Calculated properties

Formula; Space group; Case; Functional; Remark; Result
rhombohedral InGa4As2Sb3 (11-20) surface; R3m; 4.3 Å film; HSE; -; calculated E_g 1.75 eV
K2SnSeTe; P-1; As substituting for Se, 1 in 6; DFT-LDA; -; "calculated largest eigenvalue gap in the neighborhood of the Fermi level 0.782 eV; calculated HOMO-LUMO energy gap ΔE_HL 0.000 eV"
MnFe2Ga; Fm-3m; -; PBEsol+SOC; not the ground state; net magnetic moment μ 0.51 μB per atom
tetragonal La3Ta2N6; I4/mmm; -; HISS; -; calculated E_g 0.00 eV
Ta2NbVS10; Pm; -; r²SCAN+D3(BJ)+SOC; -; heat of formation -0.84 eV/atom
orthorhombic K2Ag2TiS4; C222; neutral silver-on-titanium antisite, 36-atom cell, from the pure elements; GGA-PBEsol; -; defect formation energy 6.54 eV
Gd5Sb3; P63/mcm; neutral H interstitial, 32-atom cell, Gd-rich; r²SCAN; -; defect formation energy -0.54 eV
Hg2ZnSe3; P3m1; neutral Hg vacancy (site 1 of 2), 24-atom cell, from the pure elements; SevenNet-l3i5 (machine-learned potential); -; defect formation energy 1.32 eV
rhombohedral SrCaPtAl (11-20) surface; R3m; 6.5 Å film; HSE; -; calculated E_g 0.00 eV
rhombohedral UO2F2; R-3m; free-standing 2D crystal, 1 layer; r²SCAN; -; electron affinity (EA) 6.40 eV
monoclinic TaPt2SSe5; Cm; free-standing 2D crystal, 1 layer; DFT-LDA; -; DOS within ~0.2 eV of E_F 0.451 states/eV per atom
monoclinic SrBiAs; C2/c; -; HSE; doubtful; DOS within ~0.4 eV of E_F 0.264 states/eV per atom
orthorhombic W2ReMoSn2; Cmcm; -; SevenNet-l3i5 (machine-learned potential); -; "G_H 34.01 GPa; Hill-averaged Young's modulus 94.19 GPa; highest zone-center phonon frequency of the computed cell 187.8 1/cm; mixing enthalpy with respect to I4/mmm WMoSn and I4/mmm WReSn 46.01 meV atom⁻¹; Voigt-Reuss-Hill Poisson ratio ν_VRH 0.385; polycrystalline longitudinal sound velocity 3.783 km s⁻¹"
Rb2NaNiF6; Fm-3m; (110) surface, 5.9 Å film; r²SCAN; doubtful; net magnetic moment μ 0.10 μB per atom
tetragonal LaAgOSe (100) surface; P4/nmm; 4.1 Å film; HSE; -; electron affinity (EA) 2.95 eV
tetragonal Y4Au5In; P4/mmm; -; r²SCAN; -; DOS within ~0.4 eV of E_F 0.540 states/eV per atom
monoclinic PbGe2Br6; C2/m; free-standing 2D crystal, 3 layers; DFT-LDA; doubtful; directionally averaged hole effective mass (harmonic mean) 1.295 m0
monoclinic Cu2HfSe3; P21/m; -; HSE06+D3(BJ); doubtful; directionally averaged hole effective mass (harmonic mean) 0.730 m0
cubic Sr6ZrO8; Fm-3m; phosphorus on the oxygen site (6-fold site), 6.25% P; MVS; -; "calculated largest eigenvalue gap in the neighborhood of the Fermi level 3.150 eV; calculated HOMO-LUMO energy gap ΔE_HL 0.000 eV"
PuRh2; Fd-3m; -; r²SCAN; -; "DOS within ~0.4 eV of E_F 2.054 states/eV per atom; spin polarization near E_F 81.42 %; largest atomic spin magnetic moment 5.260 Bohr magnetons"
KLi2LuSb2; P-3m1; (11-20) surface, 11.5 Å film; HSE; -; surface energy σ 0.49 J/m2
orthorhombic Hf2Zn2Ga (110) surface; Cmmm; 8.0 Å film; DFT-LDA; doubtful: it includes the strain energy of another functional's geometry; surface energy σ 2.32 J/m2
NiCd3; Pm-3m; (111) surface, 9.5 Å film; r²SCAN; -; surface energy σ 0.64 J/m2
Pb2Cd2SnS5; R-3m; F substituting for S (next to 3 Cd and 3 Pb), 1 in 20; r²SCAN; -; "unit cell dimension c 52.66 Å; average nearest-neighbor distance at the 6-coordinate dopant site 2.882 Å; relative change in volume per atom 0.957 %"
tetragonal Nb5Mo4 (100) surface; I4/mmm; 14.4 Å film; r²SCAN; -; "average distance from each atom to its closest neighbor 2.708 Å; separation of the film's two opposite outermost atomic planes 13.14 Å; minimum nearest-neighbour distance 2.545 Å"
tetragonal Mn2Ge; I4/mmm; -; r²SCAN; -; "unit-cell parameter a 3.748 Å; unit cell dimension c 13.07 Å; density 6.604 g/cm^3; average distance from each atom to its closest neighbor 2.561 Å; minimum nearest-neighbour distance 2.556 Å"
RuCoPbO6; P312; (11-20) surface, 5.0 Å film; GGA-PBEsol; -; net magnetic moment μ 0.33 μB per atom
kesterite Cu2ZnSnSe4; I-4; yttrium on the tin site, 1 in 4; r²SCAN; -; substitutional energy -2.92 eV
tetragonal CaLa2InO; P4/mmm; neutral indium-on-lanthanum antisite, 30-atom cell, from the pure elements; GGA-PBEsol; -; defect formation energy 1.56 eV
hexagonal GdCuCd; P-62m; -; GGA-PBEsol; -; net magnetic moment μ 2.40 μB per atom
tetragonal TiAuAl2; P4/mmm; neutral gold vacancy, 32-atom cell, from the pure elements; HSE; doubtful: it includes the strain energy of another functional's geometry; defect formation energy 2.72 eV
tetragonal NaMgSb; P4/nmm; cadmium on the sodium site, 6.25% Cd; HSE; -; largest atomic spin magnetic moment 0.181 Bohr magnetons